crystal	case	theory	remark	result
4H-SiC	Niᵢ center, 4H polytype, charge +1, spin 1/2, about Cs symmetry, nucleus: Si with 4 C at 1.85 to 2.00 Å and 1 Ni at 2.26 Å, 2.26 Å from the atom with the most spin	PBEsol on HSE06 geometries	the isotropic part lacks core polarization	²⁹Si isotropic hyperfine coupling constant 0.47 MHz; b(²⁹Si) (A∥ = a + 2b) -4.71 MHz
reaction GaCl₂(NH₃)(g) + e⁻ → GaCl(NH₃)⁻(g, weakly bound fragment complex) + Cl(g)	-	B2GP-PLYP-D3(BJ)//ωB97X-D3(BJ)	not checked against measurements	0 K thermochemical limit for the reaction 2.57 eV